First-principles data

formula	space group	method	result
monoclinic Ba2 Ga8 Ru3	C2/m	DFT (r2SCAN)	magnetic moment per atom 0.00 μ_B/atom
monoclinic Ag24 Pd11 Po1	Cm	DFT (r2SCAN)	ΔH_f -0.06 eV/atom